DFT results

Calculations on holes in monoclinic LaCuTeS in P21/c, monoclinic with HSE06 with spin–orbit coupling yield a peak thermoelectric power factor per relaxation time at room temperature of 4.2 ×10¹⁰ W/(m K² s), a peak thermoelectric power factor per relaxation time at 600 K of 14 ×10¹⁰ W/(m K² s) and a peak thermoelectric power factor per relaxation time at 900 K of 24 ×10¹⁰ W/(m K² s). With r2SCAN with spin–orbit coupling, we obtain for electrons as charge carriers in tetragonal Hg2SnSiAs4 in I-4, tetragonal (remark: The undoped crystal's own electrons and holes change the coefficient by 10 μV/K or more up to 10¹⁸ per cm³ at 300 K, up to 10¹⁸ at 600 K and up to 10¹⁹ at 900 K, and the second set's often at heavier doping and lower temperature too. Those values hang on the gap, and on giving electrons and holes the same relaxation time. r2SCAN usually makes a gap too narrow) a peak thermoelectric power factor per relaxation time at room temperature of 0.64 ×10¹⁰ W/(m K² s), a peak thermoelectric power factor per relaxation time at 600 K of 2.1 ×10¹⁰ W/(m K² s) and a peak thermoelectric power factor per relaxation time at 900 K of 7.6 ×10¹⁰ W/(m K² s). Calculations on electrons as charge carriers in monoclinic BiInO4 in P2/c, monoclinic with r2SCAN with spin–orbit coupling (remark: The undoped crystal's own electrons and holes change the coefficient by 10 μV/K or more up to 10¹⁹ per cm³ at 600 K and up to 10¹⁹ at 900 K, and the second set's often at heavier doping and lower temperature too. Those values hang on the gap, and on giving electrons and holes the same relaxation time. r2SCAN usually makes a gap too narrow. HSE06 gives these bands a gap of 1.16 eV) yield a (PF/τ)_max (900 K, abs(S) ≥ 100 μV/K) of 7.0 ×10¹⁰ W/(m K² s). Calculations on electrons in In3AsSe3 in Pmn21 with HSE06 with spin–orbit coupling yield a peak thermoelectric power factor per relaxation time at room temperature of 1.4 ×10¹⁰ W/(m K² s), a peak thermoelectric power factor per relaxation time at 600 K of 3.7 ×10¹⁰ W/(m K² s) and a peak thermoelectric power factor per relaxation time at 900 K of 6.5 ×10¹⁰ W/(m K² s). Calculations on holes in triclinic Li2UMo2O10 in P-1, triclinic with HSE06 with spin–orbit coupling (remark: The holes are so heavy that they may hop rather than move in bands, which the calculation assumes) yield a peak thermoelectric power factor per relaxation time at room temperature of 4.7 ×10¹⁰ W/(m K² s), a peak thermoelectric power factor per relaxation time at 600 K of 3.1 ×10¹⁰ W/(m K² s) and a peak thermoelectric power factor per relaxation time at 900 K of 3.1 ×10¹⁰ W/(m K² s). Calculations on holes in monoclinic CdBeTe2 in Cm, monoclinic with HSE06 with spin–orbit coupling yield a peak thermoelectric power factor per relaxation time at room temperature of 4.8 ×10¹⁰ W/(m K² s), a peak thermoelectric power factor per relaxation time at 600 K of 16 ×10¹⁰ W/(m K² s) and a peak thermoelectric power factor per relaxation time at 900 K of 29 ×10¹⁰ W/(m K² s). Calculations on electrons as charge carriers in NaCl-type PrP with r2SCAN with spin–orbit coupling (remark: The undoped crystal's own electrons and holes change the coefficient by 10 μV/K or more up to 10²⁰ per cm³ at 300 K, up to 10²⁰ at 600 K and up to 10²⁰ at 900 K, and the second set's often at heavier doping and lower temperature too. Those values hang on the overlap, and on giving electrons and holes the same relaxation time. r2SCAN can close a real gap. In the DFT code and without spin-orbit coupling, HSE06 gives these bands no gap) yield a peak thermoelectric power factor per relaxation time at room temperature of 3.4 ×10¹⁰ W/(m K² s), a peak thermoelectric power factor per relaxation time at 600 K of 12 ×10¹⁰ W/(m K² s) and a peak thermoelectric power factor per relaxation time at 900 K of 24 ×10¹⁰ W/(m K² s). Calculations on holes in tetragonal La2Zr2O5S2 in I4/mmm, tetragonal with HSE06 with spin–orbit coupling yield a (PF/τ)_max (300 K, abs(S) ≥ 100 μV/K) of 5.5 ×10¹⁰ W/(m K² s). With HSE06 with spin–orbit coupling, we obtain for holes in hexagonal YNb3S6 in P63/mcm, hexagonal a (PF/τ)_max (300 K, abs(S) ≥ 100 μV/K) of 3.4 ×10¹⁰ W/(m K² s) and a (PF/τ)_max (600 K, abs(S) ≥ 100 μV/K) of 15 ×10¹⁰ W/(m K² s). Calculations on holes in monoclinic InNbO4 in C2/m, monoclinic with HSE06 with spin–orbit coupling yield a peak thermoelectric power factor per relaxation time at room temperature of 13 ×10¹⁰ W/(m K² s), a peak thermoelectric power factor per relaxation time at 600 K of 26 ×10¹⁰ W/(m K² s) and a peak thermoelectric power factor per relaxation time at 900 K of 36 ×10¹⁰ W/(m K² s). With r2SCAN with spin–orbit coupling, we obtain for holes in Mg2Ta2O7 in P-1 a peak thermoelectric power factor per relaxation time at room temperature of 13 ×10¹⁰ W/(m K² s), a peak thermoelectric power factor per relaxation time at 600 K of 24 ×10¹⁰ W/(m K² s) and a peak thermoelectric power factor per relaxation time at 900 K of 28 ×10¹⁰ W/(m K² s). With r2SCAN with spin–orbit coupling, we obtain for electrons as charge carriers in triclinic RbC2N7O6 in P-1, triclinic (remark: The electrons are so heavy that they may hop rather than move in bands, which the calculation assumes) a peak thermoelectric power factor per relaxation time at room temperature of 2.6 ×10¹⁰ W/(m K² s), a peak thermoelectric power factor per relaxation time at 600 K of 3.0 ×10¹⁰ W/(m K² s) and a peak thermoelectric power factor per relaxation time at 900 K of 3.3 ×10¹⁰ W/(m K² s). With r2SCAN with spin–orbit coupling, we obtain for holes in cubic BaSrAuSb in F-43m, cubic (remark: The undoped crystal's own electrons and holes change the coefficient by 10 μV/K or more up to 10¹⁹ per cm³ at 900 K, and the second set's often at heavier doping and lower temperature too. Those values hang on the gap, and on giving electrons and holes the same relaxation time. r2SCAN usually makes a gap too narrow. HSE06 gives these bands a gap of 0.85 eV) a (PF/τ)_max (300 K, abs(S) ≥ 100 μV/K) of 23 ×10¹⁰ W/(m K² s). Calculations on electrons as charge carriers in orthorhombic Rb2O2H2SeCl4 in Cmc21, orthorhombic with r2SCAN with spin–orbit coupling yield a peak thermoelectric power factor per relaxation time at room temperature of 18 ×10¹⁰ W/(m K² s), a peak thermoelectric power factor per relaxation time at 600 K of 28 ×10¹⁰ W/(m K² s) and a peak thermoelectric power factor per relaxation time at 900 K of 28 ×10¹⁰ W/(m K² s). With HSE06 with spin–orbit coupling, we obtain for electrons as charge carriers in rhombohedral AgMgF3 in R-3c, rhombohedral a peak thermoelectric power factor per relaxation time at room temperature of 2.9 ×10¹⁰ W/(m K² s), a peak thermoelectric power factor per relaxation time at 600 K of 8.2 ×10¹⁰ W/(m K² s) and a peak thermoelectric power factor per relaxation time at 900 K of 15 ×10¹⁰ W/(m K² s). With r2SCAN with spin–orbit coupling, we obtain for electrons as charge carriers in monoclinic Sb2OTe2 in C2/m, monoclinic (remark: The undoped crystal's own electrons and holes change the coefficient by 10 μV/K or more up to 10¹⁹ per cm³ at 300 K, up to 10²⁰ at 600 K and up to 10²⁰ at 900 K, and the second set's often at heavier doping and lower temperature too. Those values hang on the gap, and on giving electrons and holes the same relaxation time. r2SCAN usually makes a gap too narrow. HSE06 gives these bands a gap of 0.35 eV) a peak thermoelectric power factor per relaxation time at room temperature of 16 ×10¹⁰ W/(m K² s), a peak thermoelectric power factor per relaxation time at 600 K of 28 ×10¹⁰ W/(m K² s) and a peak thermoelectric power factor per relaxation time at 900 K of 34 ×10¹⁰ W/(m K² s). With HSE06 with spin–orbit coupling, we obtain for holes in trigonal K3Na(SO4)2 in P-3m1, trigonal (remark: The holes are so heavy that they may hop rather than move in bands, which the calculation assumes) a peak thermoelectric power factor per relaxation time at room temperature of 18 ×10¹⁰ W/(m K² s), a peak thermoelectric power factor per relaxation time at 600 K of 19 ×10¹⁰ W/(m K² s) and a peak thermoelectric power factor per relaxation time at 900 K of 18 ×10¹⁰ W/(m K² s). Calculations on electrons in PbZrO3 in Cm with HSE06 with spin–orbit coupling yield a peak thermoelectric power factor per relaxation time at room temperature of 2.7 ×10¹⁰ W/(m K² s), a peak thermoelectric power factor per relaxation time at 600 K of 8.3 ×10¹⁰ W/(m K² s) and a peak thermoelectric power factor per relaxation time at 900 K of 19 ×10¹⁰ W/(m K² s). Calculations on holes in cubic SnF3 in Fm-3m, cubic with HSE06 with spin–orbit coupling yield a peak thermoelectric power factor per relaxation time at room temperature of 31 ×10¹⁰ W/(m K² s), a peak thermoelectric power factor per relaxation time at 600 K of 51 ×10¹⁰ W/(m K² s) and a peak thermoelectric power factor per relaxation time at 900 K of 64 ×10¹⁰ W/(m K² s). Calculations on electrons as charge carriers in rhombohedral KNO3 in R3m, rhombohedral with r2SCAN with spin–orbit coupling yield a peak thermoelectric power factor per relaxation time at room temperature of 7.9 ×10¹⁰ W/(m K² s), a peak thermoelectric power factor per relaxation time at 600 K of 18 ×10¹⁰ W/(m K² s) and a peak thermoelectric power factor per relaxation time at 900 K of 23 ×10¹⁰ W/(m K² s). With HSE06 with spin–orbit coupling, we obtain for electrons as charge carriers in trigonal CaCu2S2 in P-3m1, trigonal a peak thermoelectric power factor per relaxation time at room temperature of 6.6 ×10¹⁰ W/(m K² s), a peak thermoelectric power factor per relaxation time at 600 K of 35 ×10¹⁰ W/(m K² s) and a peak thermoelectric power factor per relaxation time at 900 K of 74 ×10¹⁰ W/(m K² s). With HSE06 with spin–orbit coupling, we obtain for holes in rhombohedral Cs2LiAl3F12 in R-3m, rhombohedral (remark: The holes are so heavy that they may hop rather than move in bands, which the calculation assumes) a peak thermoelectric power factor per relaxation time at room temperature of 9.6 ×10¹⁰ W/(m K² s), a peak thermoelectric power factor per relaxation time at 600 K of 10 ×10¹⁰ W/(m K² s) and a peak thermoelectric power factor per relaxation time at 900 K of 9.9 ×10¹⁰ W/(m K² s). Calculations on electrons as charge carriers in trigonal HgAs2 in P-3m1, trigonal with r2SCAN with spin–orbit coupling (remark: The undoped crystal's own electrons and holes change the coefficient by 10 μV/K or more up to 10¹⁸ per cm³ at 300 K, up to 10¹⁹ at 600 K and up to 10²⁰ at 900 K, and the second set's often at heavier doping and lower temperature too. Those values hang on the gap, and on giving electrons and holes the same relaxation time. r2SCAN usually makes a gap too narrow. HSE06 gives these bands a gap of 0.26 eV) yield a peak thermoelectric power factor per relaxation time at room temperature of 17 ×10¹⁰ W/(m K² s), a peak thermoelectric power factor per relaxation time at 600 K of 56 ×10¹⁰ W/(m K² s) and a peak thermoelectric power factor per relaxation time at 900 K of 110 ×10¹⁰ W/(m K² s). Calculations on holes in orthorhombic BaCaSn in Pnma, orthorhombic with r2SCAN with spin–orbit coupling (remark: The undoped crystal's own electrons and holes change the coefficient by 10 μV/K or more up to 10¹⁹ per cm³ at 600 K and up to 10²⁰ at 900 K, and the second set's often at heavier doping and lower temperature too. Those values, of which some even have their sign reversed, hang on the gap, and on giving electrons and holes the same relaxation time. r2SCAN usually makes a gap too narrow. HSE06 gives these bands a gap of 0.57 eV) yield a peak thermoelectric power factor per relaxation time at room temperature of 8.4 ×10¹⁰ W/(m K² s), a peak thermoelectric power factor per relaxation time at 600 K of 16 ×10¹⁰ W/(m K² s) and a peak thermoelectric power factor per relaxation time at 900 K of 21 ×10¹⁰ W/(m K² s).